Simulation summary

DFT (r2SCAN) predicts that PtAu7In2 (space group Pm) has an atomic volume of 17.9 Å3/atom. diffusion Monte Carlo on cohesion (with LDA's fixed nodes, against r2SCAN) gives Be1 Ca1 F1 P1 (space group P4/nmm, #129) a ΔE_coh (DMC − DFT) of -0.28 eV/atom. DFT (r2SCAN) gives Gd2 Ir1 Os3 (space group P63/mmc, #194) a bulk elastic modulus of 214 GPa. r2SCAN+U predicts that Fe1 Ge1 O6 Os1 (space group P312, #149) has a computed Eg (direct) of 1.14 eV. DFT-PBEsol predicts that Ca1 Co1 Si1 (space group P4/nmm, #129) has a ΔEf of -0.58 eV/atom. r2SCAN+rVV10 gives B1 F3 H1 K1 O1 (space group P21, #4) a magnetic moment per atom of 0.00 Bohr magnetons per atom. r2SCAN+U predicts that Fe7O9F3 (space group P1) has a max. atomic moment of 3.91 μB, a saturation magnetisation μ_0M_s of 0.28 T and a min(E_non-FM) − EFM of -238 meV per magnetic atom. DFT (r2SCAN) gives Li4NiFe3O8 (space group C2/m) a magnetic moment per atom of 0.00 Bohr magnetons per atom. r2SCAN+rVV10 predicts that Hf2Sn3Ta2O12 (space group R3m) has a mass density of 7.87 g cm⁻³, an energy above the lowest-energy combination of other phases of 138 meV per atom and an atomization energy per atom of 6.64 eV/atom. DFT-PBE predicts that TiVSb (space group I4/mmm) has a mass density of 6.80 g cm⁻³, an atomization energy per atom of 4.79 eV/atom and a density of states at the Fermi level of 0.63 per eV per atom. r2SCAN+rVV10 predicts that Ce1 Cl4 Cs2 F2 (space group C2/m, #12) has a magnetic moment per atom of 0.00 Bohr magnetons per atom. r2SCAN+rVV10 predicts that Cl1 In1 La2 Se4 (space group Pbam, #55) has a mass density of 6.21 g cm⁻³, an energy above the lowest-energy combination of other phases of 1 meV per atom and an atomization energy per atom of 4.84 eV/atom. hybrid DFT (HSE06) gives lanthanum oxytelluride (space group I4/mmm, #139) a computed Eg (direct) of 3.05 eV. hybrid DFT (HSE06) gives SnBrCl (space group Amm2) a computed band gap of 3.39 eV. DFT (r2SCAN) gives Mn2Rh4GaGe (space group P4/nmm) an atomic volume of 13.7 Å3/atom. hybrid DFT (HSE06) gives Ac2Cu2O5 (space group Pmmm) a max. atomic moment of 0.69 μB and a saturation magnetisation μ_0M_s of 0.00 T. r2SCAN+U predicts that Ag1 F6 V1 (space group P42/mcm, #132) has a mass density of 4.32 g cm⁻³ and an energy above the lowest-energy combination of other phases of 7 meV per atom. hybrid DFT (HSE06) predicts that Fe4 O12 Sm3 Th1 (space group R3, #146) has an atomic volume of 12.0 Å3/atom. DFT (r2SCAN) predicts that VCr2B2 (space group Cmmm) has a magnetic moment per atom of 0.00 Bohr magnetons per atom. diffusion Monte Carlo on cohesion (with LDA's fixed nodes) predicts that chalcopyrite-type CuPN2 has a DMC cohesive energy of 4.22 eV/atom. r2SCAN+rVV10 predicts that CsLuO2 (space group P63/mmc) has a mass density of 8.12 g cm⁻³, an energy above the lowest-energy combination of other phases of -18 meV per atom and an atomization energy per atom of 5.72 eV/atom. Experiment gives CsLuO2 (phase not stated) a density of 7.8 g/cm³. DFT (r2SCAN) gives copper (space group Fm-3m, #225) a mass density of 9.22 g cm⁻³, an energy above the lowest-energy combination of other phases of 0 meV per atom, an atomization energy per atom of 3.89 eV/atom and a density of states at the Fermi level of 0.285 per eV per atom. In experiments on it, the density is 8.92 g/cm³ (fcc, 298 K) and the cohesive energy is 3.53 eV per atom (sublimation energy). DFT (r2SCAN) gives Ba5 Ge2 Pb1 (space group I4/mcm, #140) a mass density of 5.31 g cm⁻³, an energy above the lowest-energy combination of other phases of -5 meV per atom, an atomization energy per atom of 3.30 eV/atom and a density of states at the Fermi level of 0.21 per eV per atom. a learned potential, on a structure that the potential relaxed and DFT didn't predicts that Cr1 O6 Pt2 (space group P21/c, #14) has a MLIP-relaxed volume (no DFT relaxation) of 10.15 Å3/atom, an energy of formation ΔEf from a machine-learned interatomic potential at the geometry optimized with that potential rather than DFT of -1.063 eV/atom and a MLP-predicted formation energy with respect to competing phases for a structure relaxed by the MLP only, without DFT of 2 meV per atom.